Task: estimate the r2SCAN+rVV10 result for Ba₃SnTe₄ in #123.
Answer: 5p-projected electron count per Ba site in the occupied bands 6.0, barycentre of the filled part of the Ba 5p band referenced to the valence band edge Ev -12.83 eV, 5s-projected electron count per Sn site in the occupied bands 1.9, barycentre of the filled part of the Sn 5s band referenced to the valence band edge Ev -5.87 eV, 5p-projected electron count per Sn site in the occupied bands 1.8 and 5s-projected electron count per Te site in the occupied bands 1.8

Q: What does r2SCAN+U give for NaCu₂UI₈ in #2?
A: The maximum integrated spin magnetization within an atomic sphere is 2.09 μ_B.

Task: estimate the DFT (r2SCAN) result for YRhIn₄Ga in #123.
Answer: formation energy from the elements -0.52 eV per atom

Task: estimate the DFT (r2SCAN) result for Mg₃In₂Sn₂ in #12.
Answer: principal component of the electric field gradient at the indium site -4.50 ×10²¹ V/m², In quadrupolar asymmetry parameter ηQ 0.13, magnitude of e²qQ/h at the In site 84.0 MHz, highest zero-field quadrupole resonance frequency of the In nuclei 14.0 MHz, principal component of the electric field gradient at the tin site 7.19 ×10²¹ V/m² and Sn quadrupolar asymmetry parameter ηQ 0.01

Q: What does DFT (r2SCAN) give for Sr₂Pt₄CuSb₃ in #115?
A: The magnitude of e²qQ/h at the Cu site is 8.92 MHz and the highest zero-field quadrupole resonance frequency of the Cu nuclei is 4.46 MHz.

Task: estimate the DFT (r2SCAN) result for Ca₂AgAu₄Ga₃ in #115.
Answer: density of states at the Fermi level 0.39 per eV per atom

Task: estimate the DFT (r2SCAN) result for BaAg₃ in #166.
Answer: principal component of the electric field gradient at the barium site -6.34 ×10²¹ V/m², Ba quadrupolar asymmetry parameter ηQ 0.00, magnitude of e²qQ/h at the Ba site 36.2 MHz and highest zero-field quadrupole resonance frequency of the Ba nuclei 18.1 MHz

Task: estimate the r2SCAN+rVV10 result for TlGe₃Br₇ in #12.
Answer: cell volume per atom 28.5 Å³ per atom

Task: estimate the r2SCAN shifted to the HSE06 gap result for Rb₃LiOsO₄ in #15.
Answer: calculated blueshift of the absorption onset from the bandgap 0.09 eV, direct absorption edge (α = 10 μm⁻¹) 4.50 eV, α at 589 nm (direct transitions only) 0.00 per μm and η_max of an ideal 0.5 μm thick solar cell (direct transitions only) 5.1 %

Q: What does DFT (r2SCAN) give for brannerite-type CuV₂O₆ in #12?
A: The principal component of the electric field gradient at the copper site is 14.5 ×10²¹ V/m², the Cu quadrupolar asymmetry parameter ηQ is 0.42, the magnitude of e²qQ/h at the Cu site is 77.0 MHz, the highest zero-field quadrupole resonance frequency of the Cu nuclei is 39.6 MHz, the principal component of the electric field gradient at the vanadium site is 4.89 ×10²¹ V/m² and the V quadrupolar asymmetry parameter ηQ is 0.41.

Task: estimate the DFT (r2SCAN) result for Sc₂WRu₃ in #164.
Answer: calculated band-gap energy 0.00 eV

Q: What does DFT (r2SCAN) give for KY(BH₄)₄ in #63?
A: The principal component of the electric field gradient at the potassium site is 1.01 ×10²¹ V/m², the K quadrupolar asymmetry parameter ηQ is 0.19, the magnitude of e²qQ/h at the K site is 1.47 MHz, the highest zero-field quadrupole resonance frequency of the K nuclei is 0.738 MHz, the principal component of the electric field gradient at the yttrium site is -2.13 ×10²¹ V/m² and the Y quadrupolar asymmetry parameter ηQ is 0.55.